Simulation summary

r²SCAN predicts that a (110)-oriented surface of Os4CeB4 (No. 86) (a half-occupied layer of Ce termination above B) has an outer atoms move out from slab middle (Ce) of -0.22 Å.
r²SCAN gives a (100)-oriented surface of ZnCu2Pt (No. 123) (a half-occupied layer of CuZn termination above PtCu) an outer atoms move out from slab middle (Cu) of -0.25 Å and an outer atoms move out from slab middle (Zn) of -0.15 Å.
r²SCAN gives the (331) surface of ZrIr2 (Fd-3m) (ending in half a plane of Ir over Zr) an outer atoms move out from slab middle (Ir) of -0.31 Å.
r²SCAN predicts that a (010)-oriented surface of FeTiSi (No. 38) (Ti termination above Si) has an outer atoms move out from slab middle (Ti) of -0.12 Å.
r2SCAN+rVV10 gives a (001)-oriented surface of C9H4FeN2O4 (No. 14) (H (out of CH2) termination above N (out of CN), C (out of CH), H (out of CH), C (out of CN), N, CH (out of CH2) and C) an outer atoms move out from slab middle (H) of 0.22 Å.
r²SCAN gives the (100) surface of B2 ScPt (Pm-3m) (ending in half a plane of Pt over Sc) an outer atoms move out from slab middle (Pt) of -0.26 Å.
r²SCAN predicts that the (100) surface of HfTaC2 (P4/mmm) (ending in half a plane of HfC over TaC) has an outer atoms move out from slab middle (Hf) of -0.16 Å and an outer atoms move out from slab middle (C) of -0.20 Å.
r2SCAN+rVV10 predicts that a (20-1)-oriented surface of Ag3CsSe2 (No. 12) (Ag termination above AgSe) has an outer atoms move out from slab middle (Ag) of -0.61 Å.
r²SCAN predicts that a (110)-oriented surface of B1 potassium hydride (KH termination above KH) has an outer atoms move out from slab middle (K) of -0.11 Å and an outer atoms move out from slab middle (H) of -0.16 Å.
r²SCAN gives a (001)-oriented surface of Sc2GeO5 (No. 15) (GeO termination above Sc) an outer atoms move out from slab middle (O) of 0.30 Å and an outer atoms move out from slab middle (Ge) of -0.62 Å.
r²SCAN predicts that a (100)-oriented surface of AuY3 (No. 62) (Y termination above Au) has an outer atoms move out from slab middle (Y) of -0.28 Å.
r²SCAN predicts that a (110)-oriented surface of tetragonal spinel copper manganite (a half-occupied layer of Cu termination above 2 O) has an outer atoms move out from slab middle (Cu) of -0.73 Å.
r2SCAN+U predicts that a (001)-oriented surface of terbium orthoferrite (TbFeO3) (No. 62) (2 O termination above O) has an outer atoms move out from slab middle (O) of -0.21 Å.
r²SCAN predicts that a (0001)-oriented surface of AlB2-type TiU2 (a half-occupied layer of Ti termination above 2 U) has an outer atoms move out from slab middle (Ti) of -0.15 Å.
r²SCAN predicts that a (001)-oriented surface of cobalt disilicide (CoSi2) (No. 64) (a half-occupied layer of Si termination above Si) has an outer atoms move out from slab middle (Si) of -0.25 Å.
r²SCAN predicts that a (010)-oriented surface of TaSbO4 (No. 52) (a half-occupied layer of Sb termination above O) has an outer atoms move out from slab middle (Sb) of -0.60 Å.
r²SCAN gives a (100)-oriented surface of PdLi2Sb (No. 216) (a half-occupied layer of LiPd termination above LiSb) an outer atoms move out from slab middle (Li) of 0.02 Å and an outer atoms move out from slab middle (Pd) of -0.49 Å.
r²SCAN gives a (021)-oriented surface of K3Zr(SO4)F5·H2O (No. 14) (H (out of K2FH) termination above O (out of OF), K, H, F (out of OF), OF, KOF, OF, K2F (out of K2FH) and S) an outer atoms move out from slab middle (H) of -0.64 Å.
r²SCAN gives a (010)-oriented surface of RhBi2CaO6 (No. 14) (a half-occupied layer of O termination above O, BiO, CaRh, BiO, O and 2 O) an outer atoms move out from slab middle (O) of -0.23 Å.
r²SCAN predicts that a (010)-oriented surface of Sn2PtSr2 (No. 12) (Sn2PtSr2 termination above Sn2PtSr2) has an outer atoms move out from slab middle (Pt) of -0.28 Å.
r²SCAN predicts that a (110)-oriented surface of AgRhCa4 (No. 15) (Ag termination above Ca) has an outer atoms move out from slab middle (Ag) of -0.19 Å.
r²SCAN gives a (100)-oriented surface of CaSr2BN3 (No. 123) (a half-occupied layer of Sr2N termination above CaBN2) (remark: The ionisation energy lies outside the usual range, so it may be wrong) an outer atoms move out from slab middle (Sr) of -0.12 Å and an outer atoms move out from slab middle (N) of -0.53 Å.
r²SCAN gives a (110)-oriented surface of Ni2Ca3O7 (No. 36) (O (out of CaO) termination above Ca (out of CaO) and O) an outer atoms move out from slab middle (O) of -0.12 Å.
r²SCAN gives the (10-11) surface of SrIr2P2 (P3221) (ending in half a plane of SrIr over P) an outer atoms move out from slab middle (Ir) of -0.22 Å and an outer atoms move out from slab middle (Sr) of -0.08 Å.